Computed values

dissociation of an isolated TiHF2 molecule into TiF2 and H⁻ upon capture of a free electron by PBE0-D3(BJ)//ωB97X-D3(BJ) (remark: not checked against measurements) => thermochemical threshold energy at 0 K 2.07 eV
fragmentation of gaseous SiF3(NH2) into SiF3 and NH2⁻ upon electron capture by r2SCAN-D4//ωB97X-D3(BJ) (remark: not checked against measurements) => thermochemical threshold energy at 0 K 4.26 eV
gas-phase ion-pair formation e⁻ + Ir(thd)(CO) → Ir(thd)⁻ + CO⁺ + e⁻, thd: 2,2,6,6-tetramethyl-3,5-heptanedionato by ωB97M-V//ωB97X-D3(BJ) (remark: not checked against measurements; a ground state's spin is unsure) => thermochemical threshold energy at 0 K 16.51 eV
reaction CuCl(N2)(g) + e⁻ → CuCl(g) + N2⁺(g) + 2e⁻ by ωB97M-V//ωB97X-D3(BJ) (remark: not checked against measurements) => thermochemical threshold energy at 0 K 16.90 eV
electron-induced dipolar dissociation of gaseous AlHF into H⁻ and AlF⁺ by CCSD(T)//ωB97X-D3(BJ) (remark: not checked against measurements) => thermochemical threshold energy at 0 K 10.32 eV
electron-induced dipolar dissociation of gaseous OsOF3 into F⁻ and OsOF2⁺ by r2SCAN-D4//ωB97X-D3(BJ) (remark: not checked against measurements) => thermochemical threshold energy at 0 K 10.30 eV
gas-phase electron-impact dissociative ionization CClBr2I + e⁻ → I⁺ + CClBr2 + 2e⁻ by B2GP-PLYP-D3(BJ)//ωB97X-D3(BJ) (remark: this method's mean absolute error is over its lab check's limit) => thermochemical threshold energy at 0 K 11.93 eV
process VO(g) + e⁻ → V⁺(g) + O(g) + 2e⁻ by B2GP-PLYP-D3(BJ)//ωB97X-D3(BJ) (remark: not checked against measurements) => thermochemical threshold energy at 0 K 13.12 eV
the gas-phase dissociative ionization e⁻ + SnF3(OH) → SnF2(OH)⁺ + F + 2 e⁻ by B2GP-PLYP-D3(BJ)//ωB97X-D3(BJ) (remark: not checked against measurements) => thermochemical threshold energy at 0 K 13.98 eV
dissociation of an isolated POF2 molecule into POF and F⁻ upon capture of a free electron by r2SCAN-D4//ωB97X-D3(BJ) (remark: not checked against measurements) => thermochemical threshold energy at 0 K 0.24 eV
the gas-phase dissociative electron attachment e⁻ + SH(NEt2) → SH⁻ + NEt2 by PBE0-D3(BJ)//ωB97X-D3(BJ) (remark: not checked against measurements) => thermochemical threshold energy at 0 K 0.22 eV
gas-phase dissociative electron attachment e⁻ + n-C3F7I → CF3CFCF2I + F⁻, parent molecule: heptafluoro-1-iodopropane by B2GP-PLYP-D3(BJ)//ωB97X-D3(BJ) (remark: not checked against measurements) => thermochemical threshold energy at 0 K 1.43 eV
the gas-phase dissociative ionization e⁻ + GaMe2(OSiH3) → GaMe(OSiH3) + CH3⁺ + 2 e⁻ by B2GP-PLYP-D3(BJ)//ωB97X-D3(BJ) (remark: not checked against measurements) => thermochemical threshold energy at 0 K 12.90 eV
gas-phase dissociative electron attachment e⁻ + MoMeCl3 → MoCl3 + CH3⁻ by r2SCAN-D4//ωB97X-D3(BJ) (remark: not checked against measurements) => thermochemical threshold energy at 0 K 2.43 eV
the gas-phase dissociative electron attachment e⁻ + MoO2ClI → MoO2I + Cl⁻ by CCSD(T)//ωB97X-D3(BJ) (remark: not checked against measurements; some of this molecule's thresholds have a large triples correction) => thermochemical threshold energy at 0 K 0.68 eV
gas-phase dissociative ionization e⁻ + GeHMeCl → GeMeCl⁺ + H + 2 e⁻ by B2GP-PLYP-D3(BJ)//ωB97X-D3(BJ) (remark: not checked against measurements) => thermochemical threshold energy at 0 K 10.53 eV
gas-phase dissociative ionization e⁻ + TeMe(vinyl) → Te(vinyl) + CH3⁺ + 2 e⁻ by CCSD(T)//ωB97X-D3(BJ) (remark: not checked against measurements) => thermochemical threshold energy at 0 K 12.02 eV
dissociative ionization of gas-phase AsOF2 by electron impact to give AsOF⁺ + F + 2e⁻ by r2SCAN-D4//ωB97X-D3(BJ) (remark: not checked against measurements) => thermochemical threshold energy at 0 K 13.90 eV
I atom elimination from FeI2(CO)4 upon gas-phase electron capture to leave the FeI(CO)4⁻ anion by ωB97M-V//ωB97X-D3(BJ) (remark: not checked against measurements; far from the other functionals; the double hybrid and the other functionals disagree) => thermochemical threshold energy at 0 K -0.69 eV
gas-phase dissociative ionization e⁻ + i-C3F7OCH3 → i-C3F7 + OCH3⁺ (rearranged) + 2 e⁻, parent molecule: heptafluoroisopropyl methyl ether by PBE0-D3(BJ)//ωB97X-D3(BJ) => thermochemical threshold energy at 0 K 10.99 eV
gas-phase dissociative ionization e⁻ + SiHMe(OEt) → SiMe(OEt)⁺ + H + 2 e⁻ by r2SCAN-D4//ωB97X-D3(BJ) (remark: not checked against measurements) => thermochemical threshold energy at 0 K 10.02 eV
gas-phase dissociative ionization e⁻ + MgCl(OEt) → MgCl + OEt⁺ (rearranged) + 2 e⁻ by B2GP-PLYP-D3(BJ)//ωB97X-D3(BJ) (remark: not checked against measurements) => thermochemical threshold energy at 0 K 10.31 eV
reaction SiOF(OH)(g) + e⁻ → SiOF(g) + OH⁺(g) + 2e⁻ by B2GP-PLYP-D3(BJ)//ωB97X-D3(BJ) (remark: not checked against measurements) => thermochemical threshold energy at 0 K 18.21 eV
gas-phase dissociative attachment (e + Rh(PF3)3 → PF3 + Rh(PF3)2⁻) by B2GP-PLYP-D3(BJ)//ωB97X-D3(BJ) (remark: not checked against measurements) => thermochemical threshold energy at 0 K -1.40 eV